| formula | symmetry | case | functional | remark | result |
|---|---|---|---|---|---|
| AlAs | - | arsenic vacancy defect paired with silicon substituting for aluminum (Vac_As–Si_Al), in its lowest form at each charge | HSE06 | not checked against measurements | transition level above the valence band top at a hydrostatic volume change of -1.5% (0/-1) 1.561 eV; transition level above the valence band top at a hydrostatic volume change of +1.5% (0/-1) 1.610 eV; transition level above the valence band top at +2% biaxial strain in the (001) plane in the most favourable orientation (0/-1) 1.445 eV; transition level above the valence band top at +1% strain under uniaxial stress along [110] in the most favourable orientation (0/-1) 1.558 eV |
| GaN | - | gallium vacancy defect paired with manganese substituting for gallium (Vac_Ga–Mn_Ga), in its lowest form at each charge | HSE06 | the spin is unsure; not checked against measurements | transition level above the valence band top at a hydrostatic volume change of -1.5% (0/-1) 1.447 eV; transition level above the valence band top at a hydrostatic volume change of +1.5% (0/-1) 1.466 eV; transition level above the valence band top at -2% biaxial strain in the (001) plane (0/-1) 1.451 eV; transition level above the valence band top at +2% biaxial strain in the (001) plane (0/-1) 1.332 eV; transition level above the valence band top at -1% strain under uniaxial stress along [100] in the most favourable orientation (0/-1) 1.411 eV; transition level above the valence band top at +1% strain under uniaxial stress along [100] in the most favourable orientation (0/-1) 1.406 eV |
| α-quartz SiO2 | P3221 | C on O's site next to C on O's site, in its lowest form at each charge | HSE06 | the supercell may bias an open shell's anisotropy; depends on the cell's size; not checked against measurements | transition level above the valence band top at a hydrostatic volume change of -1.5% (0/-1) 5.885 eV; transition level above the valence band top at a hydrostatic volume change of +1.5% (0/-1) 5.840 eV; transition level above the valence band top at -2% biaxial strain in the (001) plane (0/-1) 5.932 eV; transition level above the valence band top at +2% biaxial strain in the (001) plane (0/-1) 5.786 eV; transition level above the valence band top at -1% strain under uniaxial stress along [100] in the most favourable orientation (0/-1) 5.881 eV; transition level above the valence band top at +1% strain under uniaxial stress along [100] in the most favourable orientation (0/-1) 5.836 eV |
| Cu2O | Pn-3m | Cl on O's site next to N on O's site, in its lowest form at each charge | HSE06 | the supercell may bias an open shell's anisotropy; not checked against measurements | transition level above the valence band top at a hydrostatic volume change of -1.5% (+1/0) 0.130 eV; transition level above the valence band top at a hydrostatic volume change of +1.5% (+1/0) 0.135 eV; transition level above the valence band top at -2% biaxial strain in the (001) plane in the most favourable orientation (+1/0) 0.106 eV; transition level above the valence band top at +2% biaxial strain in the (001) plane in the most favourable orientation (+1/0) 0.004 eV; transition level above the valence band top at -1% strain under uniaxial stress along [110] in the most favourable orientation (+1/0) 0.115 eV; transition level above the valence band top at +1% strain under uniaxial stress along [110] in the most favourable orientation (+1/0) 0.115 eV |
| monoclinic ZrO2 | P21/c | Cl on O's site next to Ga on Zr's site, in its lowest form at each charge | HSE06 | not checked against measurements | transition level above the valence band top at a hydrostatic volume change of -1.5% (0/-2) 5.061 eV; transition level above the valence band top at a hydrostatic volume change of +1.5% (0/-2) 5.046 eV; transition level above the valence band top at +2% biaxial strain in the (001) plane (0/-2) 4.890 eV; transition level above the valence band top at -1% strain under uniaxial stress along [100] (0/-2) 5.051 eV; transition level above the valence band top at +1% strain under uniaxial stress along [100] (0/-2) 5.029 eV |
| AlN | - | gallium substituting for aluminum paired with carbon substituting for nitrogen (Ga_Al–C_N), in its lowest form at each charge | HSE06 | not checked against measurements | transition level above the valence band top at a hydrostatic volume change of -1.5% (+1/0) 0.680 eV; transition level above the valence band top at a hydrostatic volume change of +1.5% (+1/0) 0.707 eV; transition level above the valence band top at +2% biaxial strain in the (001) plane (+1/0) 0.502 eV; transition level above the valence band top at -1% strain under uniaxial stress along [100] in the most favourable orientation (+1/0) 0.768 eV; transition level above the valence band top at +1% strain under uniaxial stress along [100] in the most favourable orientation (+1/0) 0.685 eV |
| 4H-SiC | - | interstitial carbon paired with vanadium substituting for silicon, in its lowest form at each charge | HSE06 | not checked against measurements | transition level above the valence band top at a hydrostatic volume change of -1.5% (0/-1) 2.018 eV; transition level above the valence band top at a hydrostatic volume change of +1.5% (0/-1) 2.014 eV; transition level above the valence band top at +2% biaxial strain in the (001) plane (0/-1) 2.493 eV; transition level above the valence band top at -1% strain under uniaxial stress along [100] in the most favourable orientation (0/-1) 1.940 eV; transition level above the valence band top at +1% strain under uniaxial stress along [100] in the most favourable orientation (0/-1) 2.153 eV |
| ZnTe | - | cobalt substituting for zinc (Co_Zn), in its lowest form at each charge | HSE06 | not checked against measurements | transition level above the valence band top at a hydrostatic volume change of -1.5% (0/-1) 1.609 eV; transition level above the valence band top at a hydrostatic volume change of +1.5% (0/-1) 1.653 eV; transition level above the valence band top at -2% biaxial strain in the (001) plane in the most favourable orientation (0/-1) 1.540 eV; transition level above the valence band top at +2% biaxial strain in the (001) plane in the most favourable orientation (0/-1) 1.551 eV; transition level above the valence band top at -1% strain under uniaxial stress along [110] in the most favourable orientation (0/-1) 1.572 eV; transition level above the valence band top at +1% strain under uniaxial stress along [110] in the most favourable orientation (0/-1) 1.607 eV |
| HfZrO4 | Pc | La on Hf's site next to N on O's site, an ordered alloy, in its lowest form at each charge | HSE06 | the pair may not be bound; its two charges lie on unlike sites or axes; not checked against measurements | transition level above the valence band top at a hydrostatic volume change of -1.5% (0/-2) 2.374 eV; transition level above the valence band top at a hydrostatic volume change of +1.5% (0/-2) 2.295 eV; transition level above the valence band top at -2% biaxial strain in the (001) plane (0/-2) 2.469 eV; transition level above the valence band top at +2% biaxial strain in the (001) plane (0/-2) 2.217 eV; transition level above the valence band top at -1% strain under uniaxial stress along [100] (0/-2) 2.308 eV; transition level above the valence band top at +1% strain under uniaxial stress along [100] (0/-2) 2.353 eV |
| zinc-blende ZnS | - | sulfur vacancy defect paired with chlorine substituting for sulfur (Vac_S–Cl_S), in its lowest form at each charge | HSE06 | the pair may not be bound; not checked against measurements | transition level above the valence band top at a hydrostatic volume change of -1.5% (+3/+1) 1.132 eV; transition level above the valence band top at -2% biaxial strain in the (001) plane in the most favourable orientation (+3/+1) 1.052 eV; transition level above the valence band top at +2% biaxial strain in the (001) plane in the most favourable orientation (+3/+1) 1.321 eV; transition level above the valence band top at -1% strain under uniaxial stress along [110] in the most favourable orientation (+3/+1) 1.179 eV; transition level above the valence band top at +1% strain under uniaxial stress along [110] in the most favourable orientation (+3/+1) 1.282 eV |
| β-Ga2O3 | - | cadmium substituting for gallium (Cd_Ga), in its lowest form at each charge | HSE06 | the supercell may bias an open shell's anisotropy; not checked against measurements | transition level above the valence band top at a hydrostatic volume change of -1.5% (+1/0) 0.585 eV; transition level above the valence band top at a hydrostatic volume change of +1.5% (+1/0) 0.537 eV; transition level above the valence band top at -2% biaxial strain in the (001) plane (+1/0) 0.635 eV; transition level above the valence band top at -1% strain under uniaxial stress along [100] (+1/0) 0.587 eV; transition level above the valence band top at +1% strain under uniaxial stress along [100] (+1/0) 0.526 eV |
| ZrSiO4 | I41/amd | phosphorus substituting for silicon paired with phosphorus substituting for silicon (P_Si–P_Si), in its lowest form at each charge | HSE06 | the pair may not be bound; not checked against measurements | transition level above the valence band top at a hydrostatic volume change of -1.5% (+2/0) 5.469 eV; transition level above the valence band top at a hydrostatic volume change of +1.5% (+2/0) 5.348 eV; transition level above the valence band top at -2% biaxial strain in the (001) plane (+2/0) 5.415 eV; transition level above the valence band top at +2% biaxial strain in the (001) plane (+2/0) 5.397 eV; transition level above the valence band top at -1% strain under uniaxial stress along [100] in the most favourable orientation (+2/0) 5.409 eV; transition level above the valence band top at +1% strain under uniaxial stress along [100] in the most favourable orientation (+2/0) 5.410 eV |
| corundum (Al2O3) | - | interstitial oxygen paired with lanthanum substituting for aluminum (O_i–La_Al), in its lowest form at each charge | HSE06 | not checked against measurements | transition level above the valence band top at a hydrostatic volume change of -1.5% (0/-2) 4.318 eV; transition level above the valence band top at a hydrostatic volume change of +1.5% (0/-2) 4.265 eV; transition level above the valence band top at -2% biaxial strain in the (001) plane (0/-2) 4.256 eV; transition level above the valence band top at +2% biaxial strain in the (001) plane (0/-2) 4.061 eV; transition level above the valence band top at -1% strain under uniaxial stress along [100] in the most favourable orientation (0/-2) 4.309 eV; transition level above the valence band top at +1% strain under uniaxial stress along [100] in the most favourable orientation (0/-2) 4.263 eV |
| diamond cubic Si | Fd-3m | Zn on Si's site next to interstitial Cr, in its lowest form at each charge | HSE06 | - | transition level above the valence band top at a hydrostatic volume change of -1.5% (+1/0) 0.415 eV; transition level above the valence band top at a hydrostatic volume change of +1.5% (+1/0) 0.415 eV; transition level above the valence band top at -2% biaxial strain in the (001) plane in the most favourable orientation (+1/0) 0.242 eV; transition level above the valence band top at +2% biaxial strain in the (001) plane in the most favourable orientation (+1/0) 0.179 eV; transition level above the valence band top at -1% strain under uniaxial stress along [110] in the most favourable orientation (+1/0) 0.325 eV; transition level above the valence band top at +1% strain under uniaxial stress along [110] in the most favourable orientation (+1/0) 0.380 eV |
| HfO2 | Pca21 | tantalum substituting for hafnium paired with nitrogen substituting for oxygen (Ta_Hf–N_O), in its lowest form at each charge | HSE06 | the supercell may bias an open shell's anisotropy; its two charges lie on unlike sites or axes; not checked against measurements | transition level above the valence band top at a hydrostatic volume change of -1.5% (+1/0) 1.614 eV; transition level above the valence band top at a hydrostatic volume change of +1.5% (+1/0) 1.612 eV; transition level above the valence band top at -2% biaxial strain in the (001) plane (+1/0) 1.598 eV; transition level above the valence band top at +2% biaxial strain in the (001) plane (+1/0) 1.625 eV; transition level above the valence band top at -1% strain under uniaxial stress along [100] (+1/0) 1.595 eV; transition level above the valence band top at +1% strain under uniaxial stress along [100] (+1/0) 1.627 eV |
| MgO | Fm-3m | B on Mg's site next to Ti on Mg's site, in its lowest form at each charge | HSE06 | the supercell may bias an open shell's anisotropy; not checked against measurements | transition level above the valence band top at a hydrostatic volume change of -1.5% (+3/+2) 3.017 eV; transition level above the valence band top at a hydrostatic volume change of +1.5% (+3/+2) 3.045 eV; transition level above the valence band top at -2% biaxial strain in the (001) plane in the most favourable orientation (+3/+2) 2.976 eV; transition level above the valence band top at +2% biaxial strain in the (001) plane in the most favourable orientation (+3/+2) 3.013 eV; transition level above the valence band top at -1% strain under uniaxial stress along [110] in the most favourable orientation (+3/+2) 3.003 eV; transition level above the valence band top at +1% strain under uniaxial stress along [110] in the most favourable orientation (+3/+2) 2.981 eV |
| α-BeO | - | beryllium vacancy defect paired with lithium substituting for beryllium (Vac_Be–Li_Be), in its lowest form at each charge | HSE06 | not checked against measurements | transition level above the valence band top at a hydrostatic volume change of -1.5% (0/-1) 1.612 eV; transition level above the valence band top at a hydrostatic volume change of +1.5% (0/-1) 1.574 eV; transition level above the valence band top at -2% biaxial strain in the (001) plane (0/-1) 1.690 eV; transition level above the valence band top at +2% biaxial strain in the (001) plane (0/-1) 1.401 eV; transition level above the valence band top at -1% strain under uniaxial stress along [100] in the most favourable orientation (0/-1) 1.606 eV; transition level above the valence band top at +1% strain under uniaxial stress along [100] in the most favourable orientation (0/-1) 1.530 eV |
| cassiterite (SnO2) | - | niobium substituting for tin paired with gallium substituting for tin (Nb_Sn–Ga_Sn), in its lowest form at each charge | HSE06 | the supercell may bias an open shell's anisotropy; not checked against measurements | transition level above the valence band top at a hydrostatic volume change of -1.5% (+1/0) 0.312 eV; transition level above the valence band top at a hydrostatic volume change of +1.5% (+1/0) 0.372 eV; transition level above the valence band top at -2% biaxial strain in the (001) plane (+1/0) 0.310 eV; transition level above the valence band top at +2% biaxial strain in the (001) plane (+1/0) 0.378 eV; transition level above the valence band top at -1% strain under uniaxial stress along [100] (+1/0) 0.340 eV; transition level above the valence band top at +1% strain under uniaxial stress along [100] (+1/0) 0.346 eV |
| diamond-cubic Ge | Fd-3m | Ni on Ge's site, in its lowest form at each charge | HSE06 | the spin is unsure | transition level above the valence band top at a hydrostatic volume change of -1.5% (0/-1) 0.138 eV; transition level above the valence band top at a hydrostatic volume change of +1.5% (0/-1) 0.135 eV; transition level above the valence band top at -1% strain under uniaxial stress along [110] in the most favourable orientation (0/-1) 0.086 eV; transition level above the valence band top at +1% strain under uniaxial stress along [110] in the most favourable orientation (0/-1) 0.037 eV |
| GaP | - | platinum substituting for gallium (Pt_Ga), in its lowest form at each charge | HSE06 | the spin is unsure; not checked against measurements | transition level above the valence band top at a hydrostatic volume change of -1.5% (+1/0) 0.296 eV; transition level above the valence band top at a hydrostatic volume change of +1.5% (+1/0) 0.289 eV; transition level above the valence band top at -2% biaxial strain in the (001) plane in the most favourable orientation (+1/0) 0.500 eV; transition level above the valence band top at +2% biaxial strain in the (001) plane in the most favourable orientation (+1/0) 0.279 eV; transition level above the valence band top at -1% strain under uniaxial stress along [110] in the most favourable orientation (+1/0) 0.300 eV |
| rhombohedral LaAlO3 | R-3c | N on O's site next to a vacancy of O, in its lowest form at each charge | HSE06 | rough, as the host's stress is far from linear; the supercell may bias an open shell's anisotropy; not checked against measurements | transition level above the valence band top at a hydrostatic volume change of -1.5% (0/-1) 4.105 eV; transition level above the valence band top at a hydrostatic volume change of +1.5% (0/-1) 4.100 eV; transition level above the valence band top at +2% biaxial strain in the (001) plane (0/-1) 4.028 eV; transition level above the valence band top at -1% strain under uniaxial stress along [100] in the most favourable orientation (0/-1) 4.020 eV; transition level above the valence band top at +1% strain under uniaxial stress along [100] in the most favourable orientation (0/-1) 4.058 eV |
| GaAs | - | bismuth substituting for gallium (Bi_Ga), in its lowest form at each charge | HSE06 | - | transition level above the valence band top at a hydrostatic volume change of -1.5% (+1/0) 0.756 eV; transition level above the valence band top at a hydrostatic volume change of +1.5% (+1/0) 0.728 eV; transition level above the valence band top at -2% biaxial strain in the (001) plane (+1/0) 0.673 eV; transition level above the valence band top at +2% biaxial strain in the (001) plane (+1/0) 0.576 eV; transition level above the valence band top at -1% strain under uniaxial stress along [110] (+1/0) 0.685 eV; transition level above the valence band top at +1% strain under uniaxial stress along [110] (+1/0) 0.700 eV |
| CuAu-I ordered InGaAs2 | P-4m2 | Pd on Ga's site, an ordered alloy, in its lowest form at each charge | HSE06 | the spin is unsure; not checked against measurements | transition level above the valence band top at a hydrostatic volume change of -1.5% (0/-1) 0.346 eV; transition level above the valence band top at a hydrostatic volume change of +1.5% (0/-1) 0.347 eV; transition level above the valence band top at -2% biaxial strain in the (001) plane (0/-1) 0.351 eV; transition level above the valence band top at +2% biaxial strain in the (001) plane (0/-1) 0.310 eV; transition level above the valence band top at -1% strain under uniaxial stress along [100] of the tetragonal cell in the most favourable orientation (0/-1) 0.345 eV; transition level above the valence band top at +1% strain under uniaxial stress along [100] of the tetragonal cell in the most favourable orientation (0/-1) 0.344 eV |